{"compound": "HCHO* dissociation to HCO* and H* on the Mo(110) surface at a Cp precoverage of 2.3 nm⁻²", "system": "in-plane cell area 1.75 nm²", "method": "r2SCAN+rVV10//rev-vdW-DF2", "remark": "the same calculation in rev-vdW-DF2 missed its lab check on clean surfaces' barriers; the clean surface's cell may differ in width", "energy of the transition state less that on the clean surface, both relative to the gas [eV]": 0.00}
{"compound": "N2O(ads) → NO(ads) + N(ads) on MeCp-covered Rh(111) (1.9 MeCp/nm²)", "system": "in-plane cell area 1.57 nm²", "method": "r2SCAN+rVV10//rev-vdW-DF2", "remark": "the same calculation in rev-vdW-DF2 missed its lab check on clean surfaces' barriers; the slab's lower magnetic state isn't used; the clean surface's cell may differ in width", "energy of the transition state less that on the clean surface, both relative to the gas [eV]": -0.06}
{"compound": "reaction Ru(MeCp)2* + O* → Ru(MeCp)* + cyclo[C(CH3)(O)CHCHCHCH]* on Ru(0001) precovered with 7.5 O per nm²", "system": "in-plane cell area 1.59 nm²", "method": "r2SCAN+rVV10//rev-vdW-DF2", "remark": "the same calculation in rev-vdW-DF2 missed its lab check on clean surfaces' barriers; only an estimate, as no saddle converged; the clean surface's cell may differ in width; the clean surface's value is doubtful; it binds differently on the clean surface", "energy of the transition state less that on the clean surface, both relative to the gas [eV]": 2.09}
{"compound": "reaction Ir(Me-amd)(CO)2* → Ir(Me-amd)(CO)* + CO* on Ir(111) precovered with 11.2 Al per nm²", "system": "1.61 nm² cell, Me-amd: N,N'-dimethylacetamidinate", "method": "rev-vdW-DF2", "remark": "this method missed its lab check on clean surfaces' barriers; the barrier may be far too high, as the path may not begin at the reactant's lowest pose; the surface itself rearranges; the search may have missed a lower arrangement of the layer; it binds differently on the clean surface", "energy of the transition state less that on the clean surface, both relative to the gas [eV]": 1.03}